When Li2ZrN2 (P-3m1, #164) is calculated with HSE06, the heat of formation is -1.22 eV atom⁻¹. When K3YF6 (Fm-3m, #225) is calculated with HSE06, the calculated direct band gap is 7.96 eV. When (ClO2)BF4 (Cc) is calculated with r2SCAN+D4, the heat of formation is -1.69 eV atom⁻¹. We ran r²SCAN on Al(H2PO2)3 (R-3) and found that its heat of formation is -1.46 eV atom⁻¹. We ran r2SCAN+rVV10 on Rb2Li2TiTe4 (P4_2/mcm, #132) and found that its heat of formation is -1.15 eV atom⁻¹. When CdInBr3 (Pnma, #62) is calculated with an independent-particle absorption spectrum (r2SCAN+rVV10, shifted to HSE06's gap), the independent-particle electronic dielectric constant is 4.96, the independent-particle birefringence Δn in the long-wavelength limit is 0.007, the n(0) (IPA) is 2.23, the V-number is 11.8, the variation of the optical absorption onset with polarisation is 0.48 eV and the calculated absorption onset offset E_onset − Eg is 0.45 eV. We ran r²SCAN on TlPb2Nb3O10 (Pmc2_1, #26) and found that its magnetic moment per atom is 0.00 μ_B/atom. We ran r2SCAN+rVV10 on Bi3Te2Cl10 (P-1) and found that its magnetic moment per atom is 0.00 μ_B/atom.